## non-crystalline In-Ga oxide of metal composition In:Ga = 1:2, O atom (bonded to 1 In and 2 Ga; 3.46 Å from the defect) at an O vacancy (charge +2; the missing O was bonded to 1 In and 2 Ga; nearest metals Ga at 2.0 Å, Ga at 2.1 Å, In at 2.2 Å, Ga at 3.3 Å and Ga at 3.5 Å)
LAK on r2SCAN geometries results
remark: such values missed their lab check; a learned potential made the glass
C_Q(¹⁷O): 4.23 MHz